Simulation summary

TiB (space group Pnma) (r2SCAN structure, axes b < c < a) was studied in LAK, where its resistivity–mean free path product for transport along a, constant-λ approximation equals 18.3 ×10⁻¹⁶ Ω m², its (ρ₀λ)_b, constant mean free path equals 6.04 ×10⁻¹⁶ Ω m², its resistivity–mean free path product for transport along c, constant-λ approximation equals 15.6 ×10⁻¹⁶ Ω m² and its product of bulk resistivity and electron mean free path ρ0λ (constant λ, conductivity averaged over directions) equals 10.5 ×10⁻¹⁶ Ω m².

An O atom (neighbours Ga at 1.83 Å (which has 4 O), Zn at 1.95 Å (4 O), Zn at 1.98 Å (4 O); 2.85 Å from the defect) at an O vacancy holding one H (charge -1; as H on metal; the missing O was bonded to 1 In, 2 Ga and 1 Zn; nearest metals Zn at 1.5 Å, Ga at 1.8 Å, Ga at 2.1 Å, Zn at 2.6 Å and In at 3.6 Å) in In-Ga-Zn oxide (amorphous, 2:3:1 metal atomic ratio) was studied in LAK ΔSCF on r²SCAN geometries (remark: not checked against measurements; a learned potential made the glass; metals trap two of the electrons, and in HSE06 such forms are almost never as stable as charge +1; without the cell's charged background, about 0.2 eV higher per unit of positive charge), where its O 1s BE shift vs. mean O BE of the defect-free film equals -0.42 eV.

An ordered monolayer of the phosphonic acid C12H27O3P (R-PO(OH)2 → RPO3H* + ½ H2, R = dodecyl) on clean Cu(100) (4.51 molecules per nm², 2 per cell) was studied in rev-vdW-DF2 (remark: this kind of calculation missed its lab check; such tilts were far too large), where its average cant angle of the tails, measured from the surface normal equals 38.5 degrees.

Within ωB97M(2) with measured sublimation enthalpies and rev-vdW-DF2's formation energy of the solid, the reaction Cu(dmap)2(g) + 2 Al(C2H5)3(g) → CuAl2(s) + Hdmap(g) + CH3N(CH3)CH2C(CH3)O(g) + 6 C2H4(g) + 3 H2(g) (Hdmap: 1-dimethylamino-2-propanol, dmap: 1-dimethylamino-2-propoxide) (remark: the same calculation in ωB97M-V missed its lab check) is found to have a heat of reaction at 298 K (ΔH) of 4.11 eV.

the reaction Al(N(CH3)2)(CH3)* → Al(N(CH3)2)* + CH3* on W(110) was studied in r²SCAN+rVV10//rev-vdW-DF2 (remark: the same calculation in rev-vdW-DF2 missed its lab check), where its activation barrier relative to the adsorbed reactant equals 0.58 eV.

GaN in the NaCl (B1) structure containing 16.7% dysprosium on the metal sites (stress-free, one quasi-random Ga40Dy8N48 cell) was studied in HSE06 on r²SCAN+rVV10 geometries (remark: not checked against measurements; 4f levels left out), where its valence band top measured from that of the wurtzite phase, using anion alignment equals 0.60 eV and its conduction band minimum relative to that of the wurtzite phase, anion-aligned equals -0.15 eV.

Within r²SCAN+rVV10, CHF3 adsorbed on amorphous SiO2 with 4.1 Si-CH3 per nm² (coverage 0.69 per nm², intact) (remark: one small patch, and a learned potential made the glass) is found to have a surface deformation energy of 0.01 eV, an adsorbate distortion energy of 0.00 eV, an interaction energy of the deformed adsorbate and surface of -0.42 eV, an E_ads,nl (nonlocal dispersion part of the adsorption energy) of -0.21 eV, a ZPE change on adsorption of 0.01 eV and a highest harmonic wavenumber of the adsorbate of 3142 cm^-1.

Within rev-vdW-DF2, Ti(HF)NF on N/Ti-terminated TiN(100) (remark: some starts fell apart, so it may be short-lived) is found to have a smallest bond length between Ti of the adsorbate and N of the surface of 1.97 Å, a nearest-neighbour distance from adsorbate Ti to surface Ti of 2.76 Å, a smallest bond length between F of the adsorbate and Ti of the surface of 2.16 Å, a smallest bond length between N of the adsorbate and Ti of the surface of 1.84 Å, a largest Ti-F bond length inside the adsorbate of 2.21 Å and a d(F–H) in the adsorbate of 1.01 Å.

A Zn atom (bonded to 4 O at 1.83 to 2.30 Å) in amorphous In-Ga-Zn oxide (In:Ga:Zn = 1:1:2) (defect-free, quenched sample 6) was studied in r²SCAN with semicore states (remark: such values missed their lab check; a learned potential made the glass), where its zinc-67 quadrupolar coupling C_Q equals 43.0 MHz.

Within a collision-limit estimate on ωB97M-V//PBE0-D3(BJ), the gas-phase reaction [PbH2]2 → 2 PbH2 (remark: not checked against measurements) is found to have a log10 k∞ (s⁻¹), upper bound, 200 °C of 2.9, a log10 k∞ (s⁻¹), upper bound, 300 °C of 5.3 and a log10 k∞ (s⁻¹), upper bound, 400 °C of 7.0.

wz-GaN:Zn,Nb with 8.33% Zn and 4.17% Nb as percentages of all cation sites (stress-free, one quasi-random Ga42Zn4Nb2N48 cell) was studied in HSE06 (remark: this method missed its lab check), where its calculated Eg (counting any defect levels) equals 3.00 eV.

Within LDA, Zn/Si co-doped rocksalt AlN with 4.17% Zn and 4.17% Si on the cation sites (stress-free, one quasi-random Al44Zn2Si2N48 cell) (remark: not checked against measurements) is found to have an a lattice parameter of 4.017 Å.

An In atom (neighbours O at 2.11, 2.15, 2.26, 2.31 and 2.38 Å; nearest metal Zn at 2.92 Å; 5.19 Å from the defect) with the most spin in its sphere at an O vacancy holding one H (charge 0; as H on metal; the missing O was bonded to 2 In and 2 Zn; nearest metals In at 2.0 Å, Zn at 2.1 Å, In at 2.2 Å, Zn at 2.3 Å and Zn at 3.0 Å) in amorphous indium-zinc oxide (1:1 In:Zn) was studied in LAK on r²SCAN geometries (remark: a learned potential made the glass; it may ionize in a larger cell; this form is never the stable one in HSE06), where its s-orbital spin population in the atom's PAW sphere equals 0.066 electrons, its p-projected spin density integrated over the atomic PAW sphere equals 0.065 electrons and its atomic d spin population ρd within the PAW radius equals 0.010 electrons.

Within optB88-vdW//r²SCAN+rVV10, TaCl5 adsorbed on clean Mo(110) (1.12 nm² cell) (remark: not checked against measurements) is found to have a non-dissociative adsorption energy (negative if bound) of -4.23 eV.

the homogeneous gas-phase silylation step TiBr4 + SiH4 → Ti(SiH3)Br3 + HBr was studied in ωB97M-V//ωB97X-D3(BJ), where its Eckart tunnelling factor κ at 100 °C for the highest TS equals 1.1, its Eckart tunnelling factor κ at 200 °C for the highest TS equals 1.1, its Eckart tunnelling factor κ at 300 °C for the highest TS equals 1 and its Eckart tunnelling factor κ at 400 °C for the highest TS equals 1.

Within scalar-relativistic ωB97M-V, a single gas-phase pair of neutral Ti and Nb atoms (lowest electronic state found, relative to the separate atoms) (remark: not checked against measurements) is found to have a V(r = 1.2 Å) of 38.88 eV, a V(r = 1.3 Å) of 22.16 eV, a V(r = 1.4 Å) of 11.71 eV, a V(r = 1.5 Å) of 5.435 eV, a V(r = 1.6 Å) of 1.764 eV and a V(r = 1.8 Å) of -1.221 eV.

Within r²SCAN+rVV10, the reaction Si-H + NH3 → Si-NH2 + H2 of one molecule with one Si-H bond in amorphous SiCN:H with a hydrogen content of 21 at.% (simulation cell Si46N32C26H28) (at one 1.49 Å bond picked for a low product, with the attacked Si bonded to 1 H, 2 N and 1 C, and the leaving H to 1 Si, with the molecule beside it, before it reacts) (remark: the glass is a bond-switching model) is found to have an attacked-Si Bader charge of 2.88 e, a QTAIM charge of the leaving H atom of -0.67 e, a Bader charge of the molecule-derived N of -1.20 e and a q_Bader(transferred H) of 0.41 e.

the Σ7 (321)[-111] symmetric tilt grain boundary in fluorite NiSi2 was studied in r²SCAN + Landauer transport (remark: this method missed its lab check on pure metals' clean boundaries), where its area-specific resistance equals 3.97 fΩ m², its average reflection probability R equals 68.7 % and its Landauer G/A equals 0.1730 ×10¹⁵ S/m².

Within r²SCAN, the fluorine-on-oxygen substitutional defect in amorphous indium-gallium-zinc oxide (In:Ga:Zn molar ratio of 10:1:1) (at an O site originally bonded to In at 2.15 Å, In at 2.15 Å, In at 2.21 Å, In at 2.21 Å, Fermi level at the conduction band minimum, against ½F2 and ½O2) (remark: a learned potential made the glass; not checked against measurements; one site in one model; in a larger cell the conduction band may take its electrons) is found to have a defect formation energy E^f[X^q] for q = -1 of 3.08 eV.

Within r²SCAN, a Ga atom (bonded to 5 O; 3.81 Å from the defect) at interstitial H (charge +1; as a hydroxyl; nearest metals Ga at 2.5 Å, Ga at 2.6 Å, Ga at 2.9 Å, Ga at 3.0 Å and Ga at 3.3 Å) in amorphous Ga2O3 (remark: such values missed their lab check; a learned potential made the glass) is found to have a ⁷¹Ga quadrupole coupling constant (C_Q) of 15.7 MHz and a ηQ of 0.62.

Co adsorbed on free-standing single-layer 2H-WS2 was studied in HSE06 (remark: the spin is unsure; such sites, shapes and spins missed their lab check), where its N_↑ − N_↓ (q = 0) equals 3 μB.

Within rev-vdW-DF2, MoF2 on Si-terminated tetragonal MoSi2(112) (remark: the surface itself rearranges; some starts fell apart, so it may be short-lived) is found to have a net adsorbate charge (Bader partitioning of the electron density) of -1.35 e, an adsorption-induced work function change at a coverage of one adsorbate per 1.24 nm² of -0.11 eV and a highest harmonic vibrational frequency of the adsorbate of 498 cm^-1.

Within harmonic transition-state theory on r²SCAN+rVV10//rev-vdW-DF2, CH3CCHC(ads) → CH2CCHC(ads) + H(ads) on IrAl(110) with mixed Al/Ir termination (remark: the same calculation in rev-vdW-DF2 missed its lab check on barriers) is found to have a log10 k_fwd (s⁻¹) at 200 °C of 6.2, a log10 k_fwd (s⁻¹) at 300 °C of 7.1, a log10 k_fwd (s⁻¹) at 400 °C of 7.8 and a lg(k_rev/s⁻¹) at 300 °C, site-normalised, unit coverages of 5.5.

Within CCSD(T)//ωB97X-D3(BJ), gaseous IrI (name: iridium monoiodide) (remark: not checked against measurements; a ground state's spin is unsure; probably a little low, as the bonds to iodine come out too short) is found to have an E(neutral) − E(anion) at the anion's equilibrium geometry of 2.20 eV.

Within r²SCAN+rVV10, La-doped layered hexagonal Al0.67Sc0.33N (8.33% of cation sites, layers held flat) (clamped to the wurtzite phase's (0001) plane at 0% biaxial strain, one quasi-random Al28Sc16La4N48 cell) is found to have an ECN(N) of 3.3 and an average length of bonds to N of 1.921 Å.

a single gas-phase pair of neutral Ne and Cl atoms (lowest electronic state found, head-on collision, by centre-of-mass energy) was studied in scalar-relativistic Hartree-Fock (remark: not checked against measurements), where its classical turning point at 1000 eV equals 0.3675 Å and its classical turning point at 3000 eV equals 0.2253 Å.

Within PBEsol + Landauer transport, the cobalt-containing Σ = 7 (321)[-111] symmetrical tilt boundary in face-centred cubic Rh (substituting for Rh, 1.23 solute atoms per nm²) (remark: the same calculation in r2SCAN missed its lab check on pure metals' clean boundaries; what a magnetic solute adds depends strongly on the functional; may not be converged) is found to have a change in specific resistance relative to the clean grain boundary of -0.002 fΩ m², an area-specific resistance of 0.505 fΩ m², an average reflection probability R of 53.7 % and a Landauer G/A of 1.063 ×10¹⁵ S/m².

the gas-phase ion-pair formation e⁻ + Si(OMe)3(OAc) → Si(OMe)3⁺ + OAc⁻ + e⁻ was studied in B2GP-PLYP-D3(BJ)//ωB97X-D3(BJ) (remark: not checked against measurements), where its Eth (thermochemical, 0 K) equals 8.19 eV.

Within r²SCAN+rVV10, a free-standing (100) film of 6 cation layers cut from monoclinic (P21/c) Hf0.5Zr0.5O2 (Hf and Zr in alternate planes, with 1 × (O added as a peroxide) on each face per 27 Å² cell) (remark: not checked against measurements) is found to have a cation sublattice layer spacing L1–L2 (L1 at the face with the higher vacuum level E_vac) of 2.215 Å, a cation sublattice layer spacing L2–L3 (L1 at the face with the higher vacuum level E_vac) of 2.794 Å, a cation sublattice layer spacing L3–L4 (L1 at the face with the higher vacuum level E_vac) of 2.246 Å, a cation sublattice layer spacing L4–L5 (L1 at the face with the higher vacuum level E_vac) of 2.796 Å and a cation sublattice layer spacing L5–L6 (L1 at the face with the higher vacuum level E_vac) of 2.219 Å.

Within scalar-relativistic CCSD(T), a single gas-phase pair of neutral Ge and Tl atoms (lowest electronic state found, relative to the separate atoms) (remark: not checked against measurements; lacks spin-orbit coupling, which matters here) is found to have a V(r = 1.1 Å) of 136.4 eV, a V(r = 1.2 Å) of 85.99 eV, a V(r = 1.3 Å) of 54.69 eV, a V(r = 1.4 Å) of 34.94 eV, a V(r = 1.5 Å) of 22.26 eV and a V(r = 1.6 Å) of 14.03 eV.

Within r²SCAN+rVV10, the reaction PH3(g) → PH2* + H* (dissociative adsorption; PH2 goes to the Si atom and H to the Ga atom) at the two atoms of one dimer (bare Si and bare Ga) on bare Si(001)-2×1 surface (2.36 nm² cell) (remark: not checked against measurements; the adsorbed state is at another site) is found to have a reactant adsorption energy (negative if bound) of -1.22 eV.

Within ωB97M-V//ωB97X-D3(BJ), the gas-phase dissociation Ru(Me-amd)(CO)2⁻ → Ru(CO)2⁻ + Me-amd (Me-amd: N,N'-dimethylacetamidinato) (remark: not checked against measurements) is found to have a dissociation energy at 0 K of 4.34 eV.